DFT results

- the bcc Mo(110) / R-3m CaSi2(11-20) junction, listed from the bottom up, matched at 10:1 surface cells, strained by up to 1.4%, each crystal's close-packed rows turned from the last one's by 1°: r²SCAN (remark: an idealized interface) net Bader charge per area of the lower Mo 0.6 e/nm², net Bader charge per area of the upper CaSi2 -0.6 e/nm²
- polar orthorhombic (Pca21) HfO2 with Sm on 18.8% of the cation sites and compensating vacancies on 4.69% of the O sites, stress-free, one quasi-random Hf26Sm6O61 cell: r2SCAN+rVV10 (remark: the polar phase is strongly distorted) mean Born effective charge of Sm 4.07 e, mean Born effective charge of Hf 5.13 e, mean Born effective charge of O -2.59 e